DFT results

amorphous SiO<sub>2</sub> with 4.1 OH/nm², reaction C6H15OSi* + H* → C6H16OSi at a full inhibitor layer of (tert-butyl)(dimethylamino)dimethylsilane (bound by SiMe2(tBu)(NMe2) + H* → SiC6H15* + C2H7N; 2.1 per nm²), 1.45 nm² supercell / transition-state theory on ωB97M-V//r²SCAN+rVV10 (remark: r2SCAN+rVV10 missed its lab check on layers' densities and losses; one patch of a glass that a learned potential made; the adsorbed product is no minimum; the loss may only thin the layer; the products lie above the transition state; the slab has a lower form) / log10 of the net turnover frequency in s⁻¹ at 150 °C, neglecting competing reactions: -9.1 / log10 of the net turnover frequency in s⁻¹ at 250 °C, neglecting competing reactions: -3.5 / log10 of the net turnover frequency in s⁻¹ at 350 °C, neglecting competing reactions: 0.2 / log10 of the net turnover frequency in s⁻¹ at 450 °C, neglecting competing reactions: 2.8
SiCl<sub>4</sub>/Co(0001) / rev-vdW-DF2 / ΔZPE_ads: 0.01 eV / q<sub>Bader</sub>(ads): -0.05 e / ΔΦ upon adsorption (1 adsorbate per 0.85 nm²): -0.46 eV / ω<sub>max</sub> of the adsorbate (harmonic): 595 1/cm
NiSi<sub>2</sub>, B-steps, running along a close-packed direction with triangular microfacets, on the (111) surface, fluorite structure, unreconstructed, terrace ending in a whole Si-Ni-Si layer, one layer high, from the vicinal (331) surface with terraces 7.7 Å wide, second lowest-energy edge termination in PBEsol at midway chemical potentials, whose least coordinated atom is Ni with 4 neighbours, with 1 fewer Si atom per period than the crystal and its terraces would have / r²SCAN+rVV10 on rescaled PBEsol geometries (remark: this method missed its lab check) / formation energy per step period at the center of the chemical potential range bounded by the pure elements: 743 meV / step line energy at the midpoint of the chemical potential range bounded by the pure elements: 195.4 meV/Å / formation energy per step period at the chemical potential of elemental nickel: 471 meV / formation energy per step period at the chemical potential of elemental silicon: 1014 meV
O interstitial in amorphous In-Ga-Zn-O (In:Ga:Zn = 5:1:6), at a site where it rests at charge 0 as a peroxide ion, with O bonded to In at 2.24 Å, In at 2.31 Å, Zn at 2.42 Å, and O bonded to In at 2.20 Å, In at 2.31 Å, In at 2.35 Å / HSE06 (relaxed in HSE06) (remark: a learned potential made the glass; not checked against measurements, and a related check on crystals missed; the RPA puts such levels lower in energy; one site in one model) / (0/2−) level's depth below the conduction band minimum: 0.65 eV
otherwise H-covered Si(110), reaction SiHCl3(g) → SiCl3* + H* (dissociative adsorption) at two top atoms that surface each other across a trough (bare Si and bare Si), 1.25 nm² cell / HSE06-D3(BJ)//r²SCAN+rVV10 (remark: not checked against measurements) / binding energy before reaction (negative if bound): -0.51 eV / E(product) − E(separated reactants): -2.54 eV
the reaction CO* → C* + O* on Al/Rh-terminated RhAl(110) / harmonic transition-state theory on rev-vdW-DF2 (remark: this method missed its lab check on barriers) / 200 °C forward rate constant, log10(k/s⁻¹): -16.0 / 300 °C forward rate constant, log10(k/s⁻¹): -11.1 / 400 °C forward rate constant, log10(k/s⁻¹): -7.7 / log10 of the site-normalized backward rate constant in s⁻¹ at unit coverages, 300 °C: 1.9 / log10 of the probability of reaction per surface impingement from the gas at 300 °C: -10.8
amorphous 5:1:3 indium-gallium-zinc oxide, O atom (bonded to 1 In and 3 Zn; 2.77 Å from the defect) at an O vacancy holding one H (charge -1; as H on metal; the missing O was bonded to 3 In and 1 Zn; nearest metals In at 1.9 Å, Zn at 2.3 Å, In at 2.3 Å, In at 2.5 Å and In at 3.7 Å) / r2SCAN (remark: not checked against measurements; a learned potential made the glass; it may ionize in a larger cell; metals trap two of the electrons, and in HSE06 such forms are almost never as stable as charge +1; without the cell's charged background, about 0.2 eV higher per unit of positive charge; with the core hole its sign may differ) / initial-state O 1s core-level binding energy shift relative to the O average in the defect-free film: -0.31 eV / O 1s binding energy shift in the initial-state approximation, relative to the same atom without the defect: -0.06 eV
a stack of MoS2, WS2 and MoS2 (bottom to top) in AbA BcB AbA stacking, sites lettered from the bottom, anions in capitals, strained to a common lattice / HSE06 on r²SCAN+rVV10 geometries (remark: not checked against measurements) / calculated E<sub>gap</sub>: 1.44 eV